Calculated properties

1. Sc3PbO in Pm-3m, #221: r2SCAN+rVV10 shear modulus 32 GPa, Young's modulus 87 GPa
2. La2Y3Ru2 in C2/m, #12: r2SCAN ΔHf -0.28 eV atom⁻¹
3. BaPt2Ga5 in Immm, #71: r2SCAN bulk modulus K 72 GPa
4. FeAl3 in P42/mnm, #136, (111)-oriented surface, no spin: r2SCAN (remark: may be polar) E_surf 1.85 J m⁻²
5. Zr5CuPb3 in P63/mcm, #193: r2SCAN+rVV10 net magnetization 0.00 μB/atom
6. BiSc31O32(O2)16 in Cm, #8: r2SCAN volume per atom 10.7 Å3/atom
7. Gd2Os in Pnma, #62: r2SCAN+rVV10 volume per atom 23.9 Å3/atom
8. Sr24Nb15O60(SeO4) in R3m: r2SCAN mass density 4.71 g/cc, ΔE vs. competing phases 74 meV/atom, cohesive energy 6.18 eV atom⁻¹
9. Rb2SrBr4 in Cmce: r2SCAN volume per atom 42.4 Å3/atom
10. SrPb3S4 in R-3m, #166: HSE06 calculated smallest valence-to-conduction band separation at the same k-point 1.47 eV, calculated E_gap with SO coupling 1.00 eV, mass density 6.47 g/cc, ΔE vs. competing phases 14 meV/atom
11. WO(SO4)2 in P21/c: r2SCAN+rVV10 net magnetization 0.00 μB/atom
12. pyrite-type CdSe2 in Pa-3: r2SCAN volume per atom 24.8 Å3/atom
13. Ta4W in I4/m, #87: PBEsol net magnetization 0.00 μB/atom
14. FeIr5 in Cmmm, #65, (131)-oriented surface: r2SCAN oxygen adsorption energy calculated with the r²SCAN functional 0.24 eV, ΔE_CO* (r2SCAN) -2.24 eV, atomic oxygen adsorption energy minus CO adsorption energy from the r²SCAN meta-GGA 2.477 eV
15. Zr4CN3 in R-3m, #166, compare: mixture: PBEsol V_PBEsol 12.04 Å3/atom, formation energy calculated with the PBEsol functional -1.700 eV atom⁻¹
16. Ca3Zr2O7 in Cmcm, #63: r2SCAN+rVV10 mass density 4.24 g/cc, ΔE vs. competing phases 66 meV/atom, cohesive energy 6.74 eV atom⁻¹